DFT results

Mn2 O6 Zr1 (P3̄1m, No. 162) was studied in DFT-PBEsol (remark: not the ground state), where its calculated energy gap equals 1.1 eV. Within DFT-PBEsol, Al1 Ga1 N2 V4 (P6̄m2, No. 187) is found to have an elastic constant C33 of 344.2 GPa, an elastic constant C44 of 147.9 GPa, a Hill-averaged Poisson ratio of 0.227, a longitudinal sound speed in the polycrystalline material of 7.705 km s⁻¹, a shear sound speed (polycrystalline) of 4.579 km s⁻¹ and a Debye temperature from elastic constants of 671.0 K. Within DFT (LDA), Au1 Ca2 Mg1 (P4/mmm, No. 123) is found to have a mean density of states in a window of roughly ±0.2 eV centred on EF of 0.772 states/eV per atom and an average band velocity magnitude at EF of 4.851 10⁵ m/s. Within DFT-PBEsol, ordered Al₀.₅Ga₀.₅ (R3̄m, No. 166) (in the MgGa lattice) is found to have a room-temperature resistivity of 12 micro-ohm cm. Ca5B3O9F (Cm) (at 4 GPa) was studied in DFT (LDA), where its calculated energy gap equals 4.3 eV. Within DFT (r2SCAN), As1 Bi1 Rb4 Sb4 (Fmm2, No. 42) is found to have an atomic volume of 43 Å3/atom. As2 La1 Ni2 (I4/mmm, No. 139) (biaxially strained by +0.75% in the (001) plane) was studied in r2SCAN-L, where its atomic volume equals 17 Å3/atom. Ga6P2As3Sb (P3m1) was studied in hybrid DFT (HSE06), where its calculated direct band gap equals 0.359 eV.